First-principles data

Crystal & Symmetry & System & Functional & Remark & Result \\
\hline
Gd2SCl4(0 0 1) & C2/c & 6.8-Å-thick slab & HISS & - & ionisation energy 6.48 eV \\
SnTe5 & P2/m & (100) surface, 5.5 Å film & HSE06 & - & electron affinity (EA) 5.43 eV \\
Ti2TaMn(1 1 0) & P4/mmm & 16.8-Å-thick slab & rev-vdW-DF2 & doubtful: it includes the strain energy of another functional's geometry & surface energy γ 2.40 J m⁻² \\
Sc2InC & R-3m & Sn substituting for In, 1 in 7 & MACE-MPA-0 (machine-learned potential) & - & energy of substitution -0.50 eV \\
Zr3PtPd2Al3 & P31m & gold-for-palladium substitution (Au(Pd)), 1 in every 6 substituted & MACE-MPA-0 (machine-learned potential) & - & energy of substitution 0.33 eV \\
La3Pt3Ni(1 0 0) & Imm2 & 8.1-Å-thick slab & PBEsol & - & E_vac − EF 3.14 eV \\
As4Se3SBr4 & Cm & - & r2SCAN+D3(BJ) & - & formation energy -0.39 eV per atom \\
Mg2Ga & P63/mmc & - & HSE06 & - & N(E) within ~0.2 eV of EF 0.340 states/eV per atom \\
Ta2Sn3SSe9 & P1 & neutral vacant selenium site (Va(Se)) (site 5 of 9), supercell size: 30 atoms, reference: pure elements & PET-MAD-S 1.6+D3(BJ) (machine-learned potential) & - & formation energy E_f 1.42 eV \\
Mg3Se2Te & Cc & - & HSE06 & - & unit-cell parameter a 7.491 angstrom; lattice constant b 12.99 angstrom; c lattice constant 7.482 angstrom \\
HfPdCu & I4mm & (110) surface, 7.1 Å film & PBEsol & - & N(E) within ~0.2 eV of EF 0.660 states/eV per atom \\
Hf6ZrTiN2 & Fm-3m & - & HISS & - & theoretical E_gap 0.00 eV \\
Cd3Zn5Se4Te4 & R3m & bromine-for-selenium substitution (Br(Se)) (site 2 of 4), 8.33% Br substitution & r2SCAN & - & unit-cell parameter a 4.313 angstrom; c lattice constant 84.52 angstrom; mean dopant–neighbour distance over the 4 closest atoms 2.835 angstrom; volumetric strain based on volume per atom 1.586 % \\
Sc7CoBr12 & R-3 & hafnium-for-scandium substitution (Hf(Sc)) (next to 5 Br and 1 Co), 14.3% Hf substitution & LDA & - & net μ_spin per cell 0.999 μB; largest local magnetic moment (spin contribution) 0.474 μB \\
orthorhombic copper germanium selenide & Imm2 & - & HSE06 & doubtful: the average over energy may be far from the value at the Fermi level itself, and can even change the other way & N(E) within ~0.4 eV of EF 0.048 states/eV per atom \\
InAl5N4P2 & Cm & neutral vacant aluminum site (Va(Al)) (site 5 of 5), supercell size: 36 atoms, reference: pure elements & HSE06 & doubtful: it includes the strain energy of another functional's geometry & formation energy E_f 3.24 eV \\
Li2SiGe3As6 & P1 & - & r2SCAN & - & shear sound speed (polycrystalline) 2.519 km/s; ΘD (elastic) 295.1 K \\
CoGa2 & Cmcm & (001) surface, 17.2 Å film & HSE06 & - & E_vac − EF 4.11 eV \\
Ti3Zn3N & Fd-3m & molybdenum-for-titanium substitution (Mo(Ti)), 1 in every 12 substituted & WC & - & N(E) within ~0.4 eV of EF 0.650 states/eV per atom \\
Zr2PtSi2 & P4/mbm & - & PET-OMat-S (machine-learned potential) & - & GH 79.84 GPa; Young's modulus (Voigt–Reuss–Hill average) 204.9 GPa; C11 244.5 GPa; C12 94.15 GPa; C13 131.3 GPa; C33 213.2 GPa \\
MoWPt4 & C2/m & - & RPA@r2SCAN & - & energy of mixing ΔE_mix (reference states: WPt2 and MoPt2, both in space group Immm) 2.609 meV/atom \\
NaLuO2 & R-3m & - & HLE16 & - & theoretical E_gap 5.90 eV \\
Hf2Zr5NbN8 & P2/m & - & HSE06 & - & N(E) within ~0.4 eV of EF 0.263 states/eV per atom \\
YNi2Ge & - & thin film exposing the (10-10) face, ~10 Å thick, indexed on the ordered crystal's axes & HSE06 & - & N(E) within ~0.2 eV of EF 0.413 states/eV per atom \\
InBiSe2 & R3m & neutral vacant selenium site (Va(Se)) (site 1 of 2), supercell size: 28 atoms, reference: pure elements & r2SCAN & doubtful & formation energy E_f 2.08 eV \\
La3AuO6 & P2/m & - & HSE06 & - & median energy of optical transitions 9.299 eV \\
Sc3Te4 & Pbam & iodine-for-tellurium substitution (I(Te)) (4-fold site), 1 in every 16 substituted & HSE06 & - & energy of substitution 0.53 eV \\
BaSr2Ca3(1 1 0) & P4/mmm & 13.0-Å-thick slab & r2SCAN+SOC & doubtful: the cells may differ in a second way, such as a distortion that only some of them made, so their differences needn't come from the stated change & E_vac − EF 2.58 eV \\
Sr3Zr2RuO9 & P4/mmm & yttrium-for-strontium substitution (Y(Sr)) (site 1 of 2), 1 in every 6 substituted & PBEsol & - & energy of substitution -0.24 eV \\
Rh4InSe8 & I-4m2 & chlorine-for-selenium substitution (Cl(Se)) (4-fold site), 1 in every 16 substituted & HISS & - & N(E) within ~0.4 eV of EF 0.341 states/eV per atom \\
CdZn2HgSTe3 & Amm2 & - & Stillinger-Weber (force field) & - & average volume per atom 28.5 Å³ per atom \\
Hf2AlN MAX phase & - & neutral vacant nitrogen site (Va(N)), supercell size: 32 atoms, reference: pure elements & r2SCAN & doubtful & formation energy E_f 4.66 eV \\